r2SCAN meta-GGA gives Y-substituted wurtzite Al₀.₇₅Sc₀.₂₅N (2.08% cation-site substitution) (no applied stress, one quasirandom Al₃₅Sc₁₂YN₄₈ supercell, single-domain homogeneous reversal by way of the h-BN-type structure) (remark: the same calculation in r2SCAN+rVV10 missed its lab check; real films switch at far lower fields) an intrinsic Ec from the steepest slope of the path (forward) of 18.6 MV/cm and an intrinsic Ec from the steepest slope of the path (backward) of 17.8 MV/cm.

DFT (PBEsol) gives polar Pca2₁ HfO₂ containing Sr on 3.12% of cation sites together with compensating O-site vacancies on 1.56% of O sites ((111) film, +3% biaxial strain, Hf₃₁SrO₆₃ SQS cell, homogeneous polarization switching with polar and spacer layers interchanged) (remark: the same calculation in r2SCAN+rVV10 missed its lab check; real films switch at far lower fields) an intrinsic Ec from the steepest slope of the path (forward) of 10.8 MV/cm and an intrinsic Ec from the steepest slope of the path (backward) of 10.8 MV/cm.

r2SCAN meta-GGA predicts that polar orthorhombic (Pca21) ZrO₂ with Ce on 6.25% of the cation sites (fully relaxed at zero stress, one Zr₃₀Ce₂O₆₄ special quasirandom structure, uniform switching path that exchanges the polar and spacer layers) (remark: the same calculation in r2SCAN+rVV10 missed its lab check; real films switch at far lower fields) has an intrinsic Ec from the steepest slope of the path (forward) of 8.7 MV/cm and an intrinsic Ec from the steepest slope of the path (backward) of 8.7 MV/cm.

DFT-LDA predicts that polar Pca2₁ HfO₂ with cation-site fractions of 6.25% Lu and 6.25% Ta (stress-free, one Hf₂₈Lu₂Ta₂O₆₄ SQS, homogeneous ferroelectric reversal along the tetragonal-mediated path) (remark: the same calculation in r2SCAN+rVV10 missed its lab check; real films switch at far lower fields) has an intrinsic Ec from the steepest slope of the path (forward) of 17.4 MV/cm and an intrinsic Ec from the steepest slope of the path (backward) of 19.1 MV/cm.

DFT (PBEsol) gives Sc-substituted wurtzite GaN (41.7% cation-site substitution) (Ga₂₈Sc₂₀N₄₈ SQS (one configuration), (0001) film strained biaxially by -2%, homogeneous +P to -P or reverse switching through the layered hexagonal structure) (remark: the same calculation in r2SCAN+rVV10 missed its lab check; real films switch at far lower fields) an intrinsic Ec from the steepest slope of the path (forward) of 27.3 MV/cm and an intrinsic Ec from the steepest slope of the path (backward) of 27.0 MV/cm.

r2SCAN+rVV10 predicts that wurtzite-type ZnO (-3% biaxially strained (0001) film, concerted polarization flip through the flat-layered hexagonal structure) (remark: this method missed its lab check; real films switch at far lower fields) has an intrinsic Ec from the steepest slope of the path (forward) of 48.8 MV/cm and an intrinsic Ec from the steepest slope of the path (backward) of 48.7 MV/cm.

DFT (PBEsol) gives polar orthorhombic (Pca21) ZrO₂ with Ge on 6.25% of the cation sites ((001) film, -3% biaxial strain, Zr₃₀Ge₂O₆₄ SQS cell, homogeneous polarization switching via the tetragonal phase) (remark: the same calculation in r2SCAN+rVV10 missed its lab check; real films switch at far lower fields) an intrinsic Ec from the steepest slope of the path (forward) of 9.0 MV/cm and an intrinsic Ec from the steepest slope of the path (backward) of 8.9 MV/cm.

r2SCAN meta-GGA predicts that Yb-substituted wurtzite AlN (25% cation-site substitution) (no applied stress, one quasirandom Al₃₆Yb₁₂N₄₈ supercell, single-domain homogeneous reversal by way of the h-BN-type structure) (remark: the same calculation in r2SCAN+rVV10 missed its lab check; real films switch at far lower fields) has an intrinsic Ec from the steepest slope of the path (forward) of 25.6 MV/cm and an intrinsic Ec from the steepest slope of the path (backward) of 23.7 MV/cm.

DFT-LDA gives polar orthorhombic (Pca21) ZrO2 with Y on 6.25% of the cation sites and compensating vacancies on 1.56% of the O sites (stress-free, one quasi-random Zr30Y2O63 cell, uniform polarization reversal through the tetragonal structure) (remark: the same calculation in r2SCAN+rVV10 missed its lab check; real films switch at far lower fields) an intrinsic Ec from the steepest slope of the path (forward) of 8.6 MV/cm and an intrinsic Ec from the steepest slope of the path (backward) of 8.0 MV/cm.

DFT (PBEsol) gives wurtzite Al0.67Sc0.33N with O on 6.25% of the anion sites and compensating vacancies on 2.08% of the cation sites (stress-free, one quasi-random Al31Sc16N45O3 cell, uniform polarization reversal through the layered hexagonal structure) (remark: the same calculation in r2SCAN+rVV10 missed its lab check; real films switch at far lower fields) an intrinsic Ec from the steepest slope of the path (forward) of 9.7 MV/cm and an intrinsic Ec from the steepest slope of the path (backward) of 9.5 MV/cm.

DFT (PBEsol) gives polar orthorhombic (Pca21) Hf₀.₅Zr₀.₅O₂ ((001) film, -3% biaxial strain, Hf₁₆Zr₁₆O₆₄ SQS cell, homogeneous polarization switching via the tetragonal phase) (remark: the same calculation in r2SCAN+rVV10 missed its lab check; real films switch at far lower fields) an intrinsic Ec from the steepest slope of the path (forward) of 15.4 MV/cm and an intrinsic Ec from the steepest slope of the path (backward) of 15.4 MV/cm.

r2SCAN+rVV10 predicts that wurtzite AlN alloyed with Ca and Si at 8.33% and 8.33% of the cation sites, respectively (no applied stress, one quasirandom Al₄₀Ca₄Si₄N₄₈ supercell, single-domain homogeneous reversal by way of the h-BN-type structure) (remark: this method missed its lab check; real films switch at far lower fields) has an intrinsic Ec from the steepest slope of the path (forward) of 33.1 MV/cm and an intrinsic Ec from the steepest slope of the path (backward) of 33.4 MV/cm.